Computed values

According to PBEsol (partly with r²SCAN force constants) + T-matrix, Li_C in 4H-SiC (4H polytype, quasi-cubic (k) C site, charge -1, Li relaxed off the site, like an interstitial beside a vacancy) (remark: not checked against measurements; the defect's scattering is probably a little low; a charged defect's resonance can depend on the cell's size; from a small supercell, whose images affect the defect strongly) has a lowest phonon resonance frequency (sharp or broad resonance) in the scattering phase shifts of 6.4 THz.
According to HSE06 (partly with r²SCAN force constants) + T-matrix, Mn_Zn in ZnInGaO4 (zinc indium gallium oxide) (space group No. 160) (ordered model, charge +3, 2 unpaired electrons) (remark: not checked against measurements; the defect's scattering is probably a little low; a charged defect's resonance can depend on the cell's size; leaves out scattering by the defect's spin or reorientation; the real, disordered material conducts heat much less well) has a lowest phonon resonance frequency (sharp or broad resonance) in the scattering phase shifts of 2.0 THz.